Simulation summary

CsNiWCl6 (P-6m2) | r2SCAN+U+rVV10 | largest atomic moment 1.81 μB | magnetisation 0.00 T | lead of parallel spins over the best other order -752 meV per magnetic atom
TiNiS3 (R-3, no. 148) | DFT-r2SCAN | largest atomic moment 1.28 μB | magnetisation 0.00 T | lead of parallel spins over the best other order -26.7 meV per magnetic atom
Fe2SrO4 (R-3m, no. 166) | r2SCAN+U | largest atomic moment 4.01 μB | magnetisation 0.00 T | lead of parallel spins over the best other order -1 meV per magnetic atom
RuRb2Br6 (I4/mmm, no. 139) | DFT-r2SCAN | largest atomic moment 1.42 μB | magnetisation 0.00 T
CuCs3Br2F3 (P-1, no. 2) | DFT-r2SCAN (remark: the magnetic order is undecided) | largest atomic moment 0.75 μB | magnetisation 0.04 T | lead of parallel spins over the best other order 0.0 meV per magnetic atom
Fe4Ca3O9 (C2/m, no. 12) | r2SCAN+U | largest atomic moment 3.89 μB | magnetisation 0.00 T | lead of parallel spins over the best other order -82 meV per magnetic atom
CrSbF8 (C2/m, no. 12) | r2SCAN+U (remark: the magnetic order is undecided) | largest atomic moment 2.42 μB | magnetisation 0.22 T | lead of parallel spins over the best other order 0.0 meV per magnetic atom
VTi2H7 (Cmcm, no. 63) | DFT-r2SCAN | largest atomic moment 0.69 μB | magnetisation 0.14 T | size of the spin polarisation at Fermi level 14 % | lead of parallel spins over the best other order 14.7 meV per magnetic atom